Simulation summary

[r2SCAN+rVV10//rev-vdW-DF2] reaction Rh(C2H4)2(acac)* → Rh(C2H4)2* + acac* on Rh(211) precovered with 5.6 Al per nm², 1.78 nm² cell, acac: acetylacetonate (remark: the same calculation in rev-vdW-DF2 missed its lab check on clean surfaces' barriers; the slab's lower magnetic state isn't used; it binds differently on the clean surface): energy of the transition state less that on the clean surface, both relative to the gas = -0.09 eV
[RPBE//rev-vdW-DF2] H2O* → OH* + H* step on the (001) face of Al/Cu-terminated η2-CuAl, indexed with b < c < a: activation barrier from the adsorbed reactant = 0.52 eV, energy of the transition state relative to the gas-phase reactant = 0.10 eV
[HISS] interstitial C near the interface of Al2O3 on 4H-SiC(0001), 0.7 Å into the amorphous Al2O3 from interface 1, the Si face, (0001), of 4H-SiC against Al2O3, bonded to 1 C + 3 Si at charge +2, bonded to 4 Si at charge -2, Fermi level at the VBM of 4H-SiC, against graphite (remark: one site in one model; the defect moves or rebonds away from this site; not checked against measurements): formation energy (charge 0) = 4.88 eV
[DFT-r2SCAN] In2O3 in the amorphous state, O atom (bonded to 4 In at 2.13 to 2.32 Å), quenched sample no. 5, free of defects (remark: such values missed their lab check; a learned potential made the glass): quadrupole coupling C_Q of ¹⁷O = -2.51 MHz, field-gradient asymmetry η = 0.52
[TASK on r2SCAN geometries] MgZnO2 (Pmc2₁) with 6.25% In substitution for Zn (1.3×10²¹ cm⁻³), ordered alloy, neutral dopants in a periodic supercell, undoped r2SCAN lattice parameters, without SOC (remark: the same calculation in HSE06 missed its lab check): calculated change in the band gap on doping (between the host-like band edges) = -0.297 eV
[HSE06 on r2SCAN geometries] InSb (space group F-43m) doped with 9.0×10²⁰ cm⁻³ Te occupying 6.25% of the Sb sublattice, neutral dopant repeated periodically, cell clamped at the dopant-free r2SCAN+rVV10 lattice, SO coupling ignored (remark: this method missed its lab check): calculated change in the band gap (undoped host with as many electrons in jellium) = -0.036 eV
[optB88-vdW//rev-vdW-DF2] reaction AlCl* → Al* + Cl* on Al/Cu-terminated θ-CuAl2(101) (remark: this method puts whole depositions too far uphill): reaction energy (each species adsorbed separately) = 0.01 eV
[BEEF-vdW on rev-vdW-DF2 geometries] clean RuAl(110) surface, ordered monolayer of the phosphonic acid C10H6F17O3P (R-PO(OH)2 → RPO3H* + ½ H2, R = 1H,1H,2H,2H-perfluorodecyl) (remark: not checked against measurements; r2SCAN+rVV10's magnetism here may be an artefact; a small difference, which magnifies errors): reaction energy per added molecule (on going from 2.28 to 2.66 per nm², negative if favourable) = -2.8 eV, reaction energy per added molecule (on going from 2.66 to 3.19 per nm², negative if favourable) = -3.0 eV
[PBEsol on r2SCAN+rVV10 geometries] short-circuited W(110)/Pca2_1-Hf0.5Zr0.5O2(001)/W(110) heterostructure, 8 cation planes thick, ordered alloy, bcc W strained to fit the film, single domain, polarization counted from cubic fluorite, with Sn in place of all the outermost cations at its top interface (remark: not checked against measurements; an interface reacted): difference between the polarities in the two interfaces' mean electron barrier (polarized up minus down) = -0.09 eV, energy difference between the polarities (polarized up minus down) = -0.68 J/m²
[binary-encounter-Bethe (BEB) theory on Hartree-Fock orbitals with an ωB97M-V threshold] gaseous LaEt2(OH), name: diethyl(hydroxo)lanthanum (remark: not checked against measurements): peak total electron-impact ionization cross section = 19.5 Å², electron energy at the peak of the ionization cross section = 72 eV
[transition-state theory on r2SCAN+rVV10 with PBEsol's prefactor] In adatom on Pd(100) (remark: this method missed its lab check on barriers; the slab's magnetism may be an artefact): rate per path of hopping in the easiest direction (25 °C) = 50 s⁻¹, rate per path of hopping in the easiest direction (100 °C) = 7700 s⁻¹, rate per path of hopping in the easiest direction (250 °C) = 2.4e+06 s⁻¹, rate per path of hopping in the easiest direction (400 °C) = 5.7e+07 s⁻¹
[r2SCAN with HSE06 band edges] luzonite Ga3AlAs4 (P-43m), interstitial Si, an ordered alloy (remark: a charge may not be stable; a lower state may be missing; the guest may have taken a host atom's site; a further charge may be stable): highest stable charge = 4 e
[DFT-r2SCAN] In-Ga-O in the amorphous phase (In:Ga at. ratio 3:1), In atom (bonded to 5 O; 3.98 Å from the defect) at an O vacancy (charge +2; the missing O was bonded to 3 In and 1 Ga; nearest metals Ga at 2.0 Å, In at 2.3 Å, In at 2.7 Å, In at 2.8 Å and In at 3.1 Å) (remark: such values missed their lab check, which had only other elements; a learned potential made the glass; the sign means little, as η is near 1): quadrupole coupling C_Q of ¹¹⁵In = -133 MHz, field-gradient asymmetry η = 0.93
[r2SCAN+rVV10] wurtzite-type AlN with magnesium substituted on 8.33% and silicon on 8.33% of the cation sites, ε = +1% (biaxial), (0001) film, Al40Mg4Si4N48 SQS supercell, collective wurtzite-to-wurtzite inversion via the layered-hexagonal geometry: mean travel of the anions relative to the cations = 1.144 Å, effective charge of an anion over its travel = -3.01 e
[r2SCAN+rVV10] α-cristobalite SiO2(101) with 4.9 single silanols per nm², band of the O-H stretch of hydrogen-bonded OH bonded to Si (one mode per cell) at the reacting site after the step O-H* + MoOCl4 → O-MoOCl3* + HCl, 1.6 nm² cell (remark: the product may have lower forms): mean length of the stretching bonds = 0.967 Å, Cartesian force constant between the bond's two atoms (along the bond) = 46.2 eV/Å², hydrogen-bond length from H to Cl = 2.28 Å
[r2SCAN+rVV10] one CO2 molecule on free-standing monolayer 1H-MoS2, one-ring hole (three Mo plus three S columns), chemisorbed (remark: one such state, which may not be the lowest): longest C-O bond length in the molecule = 1.369 Å, largest displacement of an atom of the sheet = 0.19 Å, net spin moment = 0.00 μB
[rev-vdW-DF2//r2SCAN+rVV10] α-AlF3(01-12) with one added AlF3 unit, reaction Al* + 3 F* + 3 CF3COOH(g) → Al(CF3COO)3(g) + 3 HF(g) at the added Al atom (originally bonded to 5 F), 1.92 nm² cell (remark: r2SCAN+rVV10 missed its lab check on which materials etch): overall reaction energy per atom removed = 2.97 eV
[r2SCAN+rVV10] bare (111)-oriented Al, band of the antisymmetric Ru-C stretch of C bonded to O and Ru (mixed with the skeletal bend at C bonded to three C and Ru; 2 modes per cell) at the reacting site after the step Ru(dmbd)(CO)3 → Ru(dmbd)(CO)2* + CO* (dmbd = 2,3-dimethylbutadiene), lateral cell size 1.1 nm² (remark: such values missed their lab check in r2SCAN+rVV10; the product may have lower forms): harmonic wavenumber of the band's lowest mode = 489 cm-1, harmonic wavenumber of the band's highest mode = 497 cm-1
[ωB97X-D3(BJ)] gas-phase reaction GeCl2(OCH3)2 + CH3OH → GeCl(OCH3)3 + HCl: Ge-O distance (new bond in the first product) = 1.74 Å, Ge-O Mayer bond order (new bond in the first product) = 1.11, Hirshfeld charge on the Ge in the first product = 0.59 e, H-Cl distance (new bond in the second product) = 1.28 Å, H-Cl Mayer bond order (new bond in the second product) = 0.99
[transition-state theory on r2SCAN+rVV10] Zr2Al2O7 in the amorphous state, reaction Al-O + H2 → Al-H + H-O of one molecule with one Al-O bond, one typical bond, r(Al–O) = 1.73 Å, CN(attacked Al) = 4 O, CN(leaving O) = 2 Al + 1 Zr, θ at O = 117°, 130° relative to the bond (remark: not checked against measurements; a learned potential made the glass; other bonds change too; may be several orders of magnitude too high; the search is unsure in glasses with a metal; includes the molecule's move from another atom, where it may react more easily; rough, as the saddle's unstable mode wasn't resolved; the attacked bond doesn't fully break; no tunnelling or back reaction): log10 of the rate constant in s⁻¹ (once the molecule is beside the bond, 25 °C) = -3.0
[DFT-r2SCAN] Ga-Zn-O in the amorphous phase (Ga:Zn at. ratio 2:1), Ga atom (bonded to 4 O at 1.83 to 1.94 Å), quenched sample no. 3, free of defects (remark: such values missed their lab check; a learned potential made the glass): quadrupole coupling C_Q of ⁷¹Ga = 20.8 MHz, field-gradient asymmetry η = 0.67
[HISS] an O vacancy near the interface of amorphous Al2O3 on ZnO(11-20), 1.3 Å into the amorphous Al2O3 from interface 2, at a site bonded to 2 Al + 1 Zn (remark: one site in one model; shallow levels aren't counted; a lower structure may be missing): stable charge across the gap of ZnO = 2 e
[DFT-HSE06] near-interface N vacancy complexed with 2 H atoms at Al2O3/GaN(0001), 0.9 Å from the Al2O3/N-face GaN(000-1) interface (interface 2), on the GaN side (remark: one site in one model; not checked against measurements): passivation reaction energy (negative if exothermic) exchanging atoms with H2 molecules (Fermi level at mid-gap of GaN) = -0.55 eV
[HSE06 on r2SCAN geometries] amorphous In-Zn oxide (In:Zn = 5:1), O atom (bonded to 3 In and 1 Zn; 3.01 Å from the defect) at an O vacancy (charge 0; the missing O was bonded to 4 In; nearest metals In at 1.9 Å, In at 2.3 Å, In at 2.5 Å, In at 2.7 Å and Zn at 3.1 Å) (remark: such values missed their lab check; a learned potential made the glass; it may ionize in a larger cell): quadrupole coupling C_Q of ¹⁷O = 4.91 MHz